NiPtSi2 (P2_1/m, #11)
functional: PBEsol+DMFT at 600 K with a fixed double counting, paramagnetic
gap in the paramagnetic DMFT spectral function: 0.0 eV
DMFT mass enhancement 1/Z: 1.11
Sommerfeld coefficient γ per formula unit from DMFT: 3.8 mJ/(mol K²)
maximum DMFT instantaneous local moment √⟨m_z²⟩: 0.98 μ_B
largest persistent on-site moment along one axis in the paramagnetic DMFT solution: 0.04 μ_B

Ti4SiC2 (Cmcm, #63)
functional: r²SCAN+DMFT at 600 K with a fixed double counting, paramagnetic
gap in the paramagnetic DMFT spectral function: 0.0 eV
DMFT mass enhancement 1/Z: 1.13
instantaneous local moment (DFT+DMFT): 1.558 μ_B
DMFT persistent local moment: 0.10 μ_B

Co7Pd (P-6m2, #187)
functional: r²SCAN+DMFT at 600 K with a fixed double counting, paramagnetic
gap in the paramagnetic DMFT spectral function: 0.0 eV
instantaneous local moment (DFT+DMFT): 1.61 μ_B
DMFT persistent local moment: 0.81 μ_B

V3SiN (Cmcm, #63)
functional: r²SCAN+DMFT at 600 K with a fixed double counting, paramagnetic
gap in the paramagnetic DMFT spectral function: 0.0 eV
DMFT mass enhancement 1/Z: 1.25
Sommerfeld coefficient γ per formula unit from DMFT: 8.3 mJ/(mol K²)
maximum DMFT instantaneous local moment √⟨m_z²⟩: 1.80 μ_B
largest persistent on-site moment along one axis in the paramagnetic DMFT solution: 0.15 μ_B

Mn2Co3Si (Cmmm, #65)
functional: PBEsol+DMFT at 600 K with a fixed double counting, paramagnetic
gap in the paramagnetic DMFT spectral function: 0.0 eV
maximum DMFT instantaneous local moment √⟨m_z²⟩: 3.66 μ_B
largest persistent on-site moment along one axis in the paramagnetic DMFT solution: 3.48 μ_B

Fe2SiO4 (Pnma), u: 5.0, double counting: following, bands: pbesol, kelvin: 600
functional: PBEsol+DMFT at 600 K with U = 5 eV, paramagnetic
gap in the paramagnetic DMFT spectral function: 2.5 eV
largest persistent on-site moment along one axis in the paramagnetic DMFT solution: 3.85 μ_B
maximum DMFT instantaneous local moment √⟨m_z²⟩: 3.87 μ_B

TiPtAl (P6_3/mmc, #194)
functional: PBEsol+DMFT at 600 K with a fixed double counting, paramagnetic
gap in the paramagnetic DMFT spectral function: 0.0 eV
DMFT mass enhancement 1/Z: 1.25
Sommerfeld coefficient γ per formula unit from DMFT: 6.5 mJ/(mol K²)
instantaneous local moment (DFT+DMFT): 1.628 μ_B
DMFT persistent local moment: 0.27 μ_B

Zr2NiAs2 (P63/mmc)
functional: PBEsol+DMFT at 600 K with a fixed double counting, paramagnetic
gap in the paramagnetic DMFT spectral function: 0.0 eV
DMFT mass enhancement 1/Z: 1.03
Sommerfeld coefficient γ per formula unit from DMFT: 1.9 mJ/(mol K²)
maximum DMFT instantaneous local moment √⟨m_z²⟩: 0.95 μ_B
largest persistent on-site moment along one axis in the paramagnetic DMFT solution: 0.00 μ_B

ZrFeSi (Pnma, #62)
functional: PBEsol+DMFT at 600 K with a fixed double counting, paramagnetic
gap in the paramagnetic DMFT spectral function: 0.0 eV
DMFT mass enhancement 1/Z: 2.91
Sommerfeld coefficient γ per formula unit from DMFT: 35.9 mJ/(mol K²)
maximum DMFT instantaneous local moment √⟨m_z²⟩: 2.11 μ_B
largest persistent on-site moment along one axis in the paramagnetic DMFT solution: 1.36 μ_B

Nd3CoP2 (Pnma, #62)
functional: PBEsol+DMFT at 600 K with a fixed double counting, paramagnetic
remark: 4f levels left out; 4f moments left out
gap in the paramagnetic DMFT spectral function: 0.0 eV
DMFT mass enhancement 1/Z: 1.11
Sommerfeld coefficient γ per formula unit from DMFT: 15.5 mJ/(mol K²)
instantaneous local moment (DFT+DMFT): 1.441 μ_B
DMFT persistent local moment: 0.17 μ_B

Mn2RuAl (F-43m, #216)
functional: r²SCAN+DMFT at 600 K with a fixed double counting, paramagnetic
gap in the paramagnetic DMFT spectral function: 0.0 eV
maximum DMFT instantaneous local moment √⟨m_z²⟩: 3.29 μ_B
DMFT persistent local moment: 2.97 μ_B

Ca3Ni7C2 (R-3m, #166), u: 6.0, j: 0.7, double counting: fixed, bands: pbesol, kelvin: 600
functional: PBEsol+DMFT at 600 K with U = 6 eV, J = 0.7 eV and a fixed double counting, paramagnetic
gap in the paramagnetic DMFT spectral function: 0.0 eV
DMFT mass enhancement 1/Z: 1.13
Sommerfeld coefficient γ per formula unit from DMFT: 8.4 mJ/(mol K²)
largest persistent on-site moment along one axis in the paramagnetic DMFT solution: 0.04 μ_B
maximum DMFT instantaneous local moment √⟨m_z²⟩: 0.99 μ_B